Calculated properties

| Formula | Case | Functional | Remark | Result |
|---|---|---|---|---|
| 4H-SiC | N substituting for C (N_C), 4H polytype, C(h) site, q = +1, no phonon-carrier scattering, defect concentration 1×10²⁰ cm⁻³ | HSE06 (partly with r2SCAN force constants) + T-matrix and Boltzmann transport | the same calculation in r2SCAN missed its lab check on dopants that give free carriers; the defect's scattering is probably a little low | mean inverse phonon lifetime at 2 THz from defect-induced force-constant changes alone 0.0022 ns⁻¹; mean inverse phonon lifetime at 3 THz from defect-induced force-constant changes alone 0.013 ns⁻¹; mean inverse phonon lifetime at 4 THz from defect-induced force-constant changes alone 0.047 ns⁻¹; mean inverse phonon lifetime at 6 THz from defect-induced force-constant changes alone 0.31 ns⁻¹; mean inverse phonon lifetime at 8 THz from defect-induced force-constant changes alone 1.6 ns⁻¹; mean inverse phonon lifetime at 12 THz from defect-induced force-constant changes alone 9.2 ns⁻¹ |
| amorphous InGaZnO4 with a low mass density of 5.24 g cm⁻³ | In atom (bonded to 5 O; 2.48 Å from the defect) at an O vacancy holding one H (charge -1; as H on metal; the missing O was bonded to 2 In and 1 Ga; nearest metals Ga at 1.8 Å, In at 2.2 Å, In at 2.5 Å, Ga at 3.2 Å and In at 3.5 Å) | LAK on r2SCAN geometries | such values missed their lab check, which had only other elements; a learned potential made the glass; metals trap two of the electrons, and in HSE06 such forms are almost never as stable as charge +1; includes a lasting rearrangement of the glass | quadrupole coupling constant C_Q of ¹¹⁵In 307 MHz |
| one adsorbed Ru atom on an Au(100) substrate | - | r2SCAN+rVV10 | - | dTS(ad–Au), shortest, lowest-barrier hop 2.55 Å; height h at the TS of the most favorable hop, above the top atom of the clean surface 1.88 Å; net Bader charge at the saddle point of the lowest-energy hopping path 0.44 e; magnitude of the adatom's Hirshfeld magnetic moment (spin only) at the easiest hop's transition state 2.92 μB |
| amorphous SiO2 with 4.1 OH per nm² | etch step (*O)3SiCl + Cl2(g) → (*O)2SiCl2 + *OCl (Cl2 breaking the Si-O back bond), at the Si that starts bonded to O at 1.61, O at 1.63, O at 1.64 and Cl at 2.01 Å, whose 1.64 Å bond breaks, 1.45 nm² cell | HSE06-D3(BJ)//r2SCAN+rVV10 | r2SCAN+rVV10 missed its lab check on barriers; a lower path may exist; one patch of a glass that a learned potential made; one site of one small amorphous model; the surface is metastable, as it has a lower form | energy barrier from the adsorbed reactants to the transition state 3.19 eV; E(TS) − E(separated reactants) 2.70 eV; Ea (reverse) 2.38 eV; effective activation energy Ea,eff (greatest rise from any state to any later state) 3.19 eV |
| gas-phase reaction HfF4(OH2) → HfF4 + H2O | - | ωB97M-V//PBE0-D3(BJ) | not checked against measurements | enthalpy of bond dissociation at 298 K 73.5 kJ/mol; reaction Gibbs free energy at 298 K and 1 bar 38 kJ/mol; reaction Gibbs free energy at 500 K and 1 bar 14 kJ/mol; reaction Gibbs free energy at 700 K and 1 bar -9 kJ/mol |
| the gas-phase dissociative electron attachment e⁻ + Rh(NH2)3 → Rh(NH2)2 + NH2⁻ | - | PBE0-D3(BJ)//ωB97X-D3(BJ) | not checked against measurements | thermodynamic energy threshold E_thr at 0 K 2.32 eV |
| aqueous oxidation of the Si-Sb bond of SiH2(OH)-SbH2 (a cluster model of antimony-doped silicon) by H2O2 | reactants plus 3 explicit H2O, etchant conc. 1 M, multistep oxidative route | r2SCAN-D4/SMD//B3LYP-D4 | this method missed its lab check; in ωB97M-V/SMD it lies below a neighboring minimum, so is no barrier from that side | free energy of TS1 (Si–O formation with H transfer) relative to the isolated reactants at 25 °C 58.3 kJ/mol |
| rutile (TiO2) | F–F complex (F_O–F_O), charge +2, atom: F with 3 Ti at 2.11 Å and 3 O at 2.54 to 2.74 Å, part of the defect | r2SCAN ΔSCF | such values missed their lab check, which had only other elements | F 1s BE shift referenced to the fluorine-on-oxygen defect with charge +1 -0.03 eV; initial-state term of ΔEB(F 1s) (reference: F on the O site, defect charge +1) -0.03 eV; final-state component of the F 1s CLS (vs. F_O with q = +1) 0.00 eV |
| amorphous In-Ga-Zn oxide (In:Ga:Zn = 2:1:2) | Zn atom (bonded to 4 O; 2.05 Å from the defect) at an O vacancy (charge +2; the missing O was bonded to 2 In, 1 Ga and 1 Zn; nearest metals Zn at 2.0 Å, Ga at 2.4 Å, In at 2.4 Å, In at 2.4 Å and Zn at 3.2 Å) | r²SCAN | such values missed their lab check; a learned potential made the glass; includes a lasting rearrangement of the glass | C_Q(⁶⁷Zn) 30.4 MHz; asymmetry parameter of the nuclear quadrupole interaction 0.63 |
| structurally distorted (100)-oriented cubic TaN with a bare surface | Si atom (in SiH2; bonded to 2 H, and to N and 2 Ta of the surface) of reacted trisilylamine (split into SiH2 (on N and Ta), 3 × H (on Ta) and H4NSi2 (on N and Ta)), areal coverage of 0.65 per square nanometer | RPBE ΔSCF on r2SCAN+rVV10 geometries | not checked against measurements; the thin slab distorts; the surface is metastable, as it has a lower form; the slab is probably too thin, so it may be 0.4 eV off; other products may be lower | Si 2p3/2 binding energy shift relative to Si bonded to 3 H and N in gas-phase SiH3(NSi2H6), with the work function of the adsorbate-free surface added -3.58 eV |
| SiF4 on p(2×2)-O/Ru(0001), 0.25 ML O in hcp hollows | non-dissociative adsorption, θ = 0.99 nm⁻² | r2SCAN+rVV10 | - | shortest F-Ru bond length between adsorbate and surface 2.52 Å; largest Si-F bond length change upon adsorption 0.021 Å |
| polar orthorhombic (Pca21) ZrO2 with Ce on 12.5% of the cation sites, with the dopants clustered on neighbouring sites | stress-free, Zr28Ce4O64 cell, lowest unconstrained path found for polarization reversal in 32 formula units | HSE06 on r2SCAN+rVV10 geometries | - | calculated VBM–CBM gap (at the transition state) 4.00 eV |
| amorphous In2O3 containing an O_i defect | at a site where it rests at charge 0 as a peroxide ion, with O bonded to In at 2.13 Å, and O bonded to In at 2.11 Å, In at 2.17 Å | DD-PBE0 | a learned potential made the glass; not checked against measurements, and a related check on crystals missed; a single hole may be bound too weakly; one site in one model; includes a lasting rearrangement of the glass | effective correlation energy U -0.69 eV |
| bare RuAl(110) | surface Ru atom (bonded to 6 Al and 4 Ru, and to Cl of the adsorbate; level with the adsorbate-free surface's top heavy atom; one of 2 alike) beside reacted ClF3 (split into Cl (on Al and Ru), F (on Al and Ru) and 2 × F (on Al)), coverage 1.00 per nm² | RPBE ΔSCF on r2SCAN+rVV10 geometries | its lab check passed, but had no case like this; other products may be lower | XPS chemical shift of Ru 3d5/2 from the substrate component -0.13 eV |
| decomposition SiHCl2* → SiCl2* + H* over MnP-structured RhSi (011), Si termination, axes b < a < c | - | r2SCAN+rVV10//rev-vdW-DF2 | not checked against measurements | reaction energy with each species adsorbed separately -0.17 eV |
| Si on S's site in free-standing monolayer 1T-SnS2 | - | dielectric-dependent range-separated hybrid r2SCAN | such values missed their lab check | (-1/-2) level relative to the valence band maximum 3.39 eV; (-1/-2) level's depth below the conduction band minimum 0.20 eV; charge-state transition energy E(-1/-2) on the absolute vacuum scale -4.64 eV |